compound  symmetry  theory  electron m* (∥ a) [m_0]  effective mass of electrons along the crystallographic c axis [m_0]  electron effective mass along b [m_0]
InBa2SbS5  Cmc21, No. 36  r²SCAN+rVV10  0.22  0.79  1.4